{"formula": "GaN", "sg": "P63mc", "case": "recoiling N atom, wurtzite structure, bonded to 4 Ga, 192-atom cell at 0 K, kicked about 3° off the line of one of its bonds, towards that neighbour, 3° from pointing at a bonded neighbour, 71° from the c axis, on a line that passes 0.1 Å from the Ga atom 1.9 Å ahead, one trajectory after a recoil of 29.7 eV", "xc": "r2SCAN molecular dynamics", "kinetic energy of the struck atom (at 25.94 fs) [eV]": 8.70, "kinetic energy of the struck atom (at 39 fs) [eV]": 1.78, "kinetic energy of the struck atom (at 58.17 fs) [eV]": 1.83, "kinetic energy of the struck atom (at 88.88 fs) [eV]": 0.13, "kinetic energy of the struck atom (at 132.32 fs) [eV]": 0.25, "kinetic energy of the struck atom (at 195.67 fs) [eV]": 0.29}
{"formula": "MoS2", "case": "PKA on the Mo sublattice, 2H polytype (6 S neighbours), 150-atom box at 0 K on the r2SCAN+rVV10 lattice, knock-on velocity parallel to [1 -0.71 -0.29 -0.73], 24° from head-on at a bonded neighbour, clearing the S atom 2.2 Å ahead by 1.0 Å, single 20.6 eV knock-on run", "xc": "r2SCAN molecular dynamics", "kinetic energy of the struck atom (at 764.65 fs) [eV]": 0.04}
{"formula": "AlF3", "case": "PKA on the Al sublattice, α-AlF3, 6 F neighbours, 176-atom supercell at 0 K, PKA direction ≈3° from [11-20], 38° from the closest bond direction, impact parameter 0.2 Å with the Al atom 4.8 Å ahead, single trajectory at E_PKA = 61.6 eV", "xc": "r2SCAN molecular dynamics", "kinetic energy of the struck atom (at 36.44 fs) [eV]": 3.47, "kinetic energy of the struck atom (at 53.77 fs) [eV]": 0.35, "kinetic energy of the struck atom (at 81.64 fs) [eV]": 1.06, "kinetic energy of the struck atom (at 121.73 fs) [eV]": 0.12, "kinetic energy of the struck atom (at 180.29 fs) [eV]": 0.04, "kinetic energy of the struck atom (at 272.61 fs) [eV]": 0.33}
{"formula": "Si2N2O", "case": "PKA on the N sublattice, sinoite-type, a > b > c, coordinated by 3 Si, 200-atom cell, T = 0 K, initial velocity ~3° from directly away from one bonded atom, 60° from a bond vector toward a neighbor, 14° to c, aimed to miss the N atom 2.5 Å ahead by 1.1 Å, one run at a recoil energy of 15.7 eV", "xc": "r2SCAN molecular dynamics", "kinetic energy of the struck atom (at 26.46 fs) [eV]": 1.60, "kinetic energy of the struck atom (at 41.08 fs) [eV]": 0.40, "kinetic energy of the struck atom (at 60.53 fs) [eV]": 0.59, "kinetic energy of the struck atom (at 88.12 fs) [eV]": 0.06, "kinetic energy of the struck atom (at 130.22 fs) [eV]": 0.10, "kinetic energy of the struck atom (at 196.89 fs) [eV]": 0.07}
{"formula": "cubic GaSb", "sg": "F-43m", "case": "PKA on the Ga sublattice, 144-atom simulation box at 0 K, individual trajectory at recoil energy 7.57 eV, 4 bonded Sb neighbours, impulse along [-1 1 0.2] at 43° to the direction towards one of them, Ga atom 4.3 Å forward along the recoil axis and 0.6 Å off it", "xc": "r2SCAN molecular dynamics", "kinetic energy of the struck atom (at 5.19 fs) [eV]": 7.36, "kinetic energy of the struck atom (at 7.68 fs) [eV]": 7.13, "kinetic energy of the struck atom (at 12.8 fs) [eV]": 6.44, "kinetic energy of the struck atom (at 18.22 fs) [eV]": 5.55, "kinetic energy of the struck atom (at 27.2 fs) [eV]": 4.44, "kinetic energy of the struck atom (at 40.33 fs) [eV]": 4.03}
{"formula": "BN", "case": "PKA on the B sublattice, hexagonal BN structure, atom with 3 N neighbours, 192 atoms at 0 K, lattice from r2SCAN+rVV10, recoil direction [0.82 0.18 -1 0.92] (69° from a bond), passing 0.7 Å from the B atom 4.3 Å along the path, one run with a 35.7 eV recoil", "xc": "r2SCAN molecular dynamics", "kinetic energy of the struck atom (at 2.23 fs) [eV]": 32.80, "kinetic energy of the struck atom (at 3.13 fs) [eV]": 30.88, "kinetic energy of the struck atom (at 4.53 fs) [eV]": 27.75, "kinetic energy of the struck atom (at 7.01 fs) [eV]": 22.70, "kinetic energy of the struck atom (at 10.33 fs) [eV]": 18.27, "kinetic energy of the struck atom (at 15.37 fs) [eV]": 12.32}